Li4Hg16Zn13Mn2Se32 (space group Cmm2) by r2SCAN+rVV10 (remark: the magnetic order is undecided) -> net spin moment 0.0 μB per atom
Ca4TeS3 (space group C2/m) by r2SCAN+rVV10 -> net spin moment 0.0 μB per atom
YNb2Pd9 (space group I4/mmm) by r²SCAN -> net spin moment 0.0 μB per atom
Fe2(SeO3)2(SeO4) (space group C2/c) by r2SCAN+U -> net spin moment 0.0 μB per atom
Hf2ZrNi2 (space group C2/m) by r²SCAN -> net spin moment 0.0 μB per atom
Ba3NiRu2O9 (space group P63/mmc) by r²SCAN -> net spin moment 0.0 μB per atom
MnFeCo2 (space group P4/mmm) by r²SCAN -> net spin moment 2.3 μB per atom
KYMgGe2Se6 (space group P312) by r2SCAN+rVV10 -> net spin moment 0.0 μB per atom